First-principles data

crystal & system & method & remark & effective coordination number averaged over La sites & average nearest-neighbor bond length of La [Å] & average atoms-in-molecules (AIM) charge on lanthanum [e] & La–La nearest-neighbour separation [Å] & nearest oxygen vacancy–lanthanum distance [Å] & avg. bond-vector change (far from dopants) [Å] \\
\hline
a free-standing (001) film of 6 cation layers cut from polar orthorhombic (Pca21) HfO2 & polar axis c, 1×2 cell, with 2 × (OH⁻ added on the positive face and H⁺ added on the negative face), doped with 2 La for Hf and 1 O vacancy per 52 Å² cell, dopants in the outermost cation layer at the polarization's negative face & r2SCAN+rVV10 & not checked against measurements; includes a lasting rearrangement of the host & 5.25 & 2.391 & 2.18 & 5.05 & 1.84 & 0.02 \\
freestanding Hf$_{0.5}$Zr$_{0.5}$O$_{2}$ membrane with (101) faces and 6 cation layers, derived from the tetragonal P42/nmc polymorph & indexed on a 3.6 × 3.6 × 5.2 Å cell, Hf and Zr in alternate planes, bare, doped with 2 La for Hf and 1 O vacancy per 45 Å² cell, dopants in the outermost cation layer & r2SCAN+rVV10 & not checked against measurements; the doped film is only metastable & 6.4 & 2.423 & 2.15 & 3.57 & 4.14 & 0.02 \\